* MgSi12, free-standing 2D crystal: GGA-PBEsol (remark: doubtful) density of states within about 0.2 eV of the Fermi level 0.366 states/eV per atom
* InMgPSn (P4mm): GGA-PBEsol density of states within about 0.2 eV of the Fermi level 0.357 states/eV per atom, mean Fermi velocity 6.139 10⁵ m/s, elastic constant C11 67.00 GPa, elastic constant C12 47.80 GPa, elastic constant C13 15.24 GPa, elastic constant C33 12.58 GPa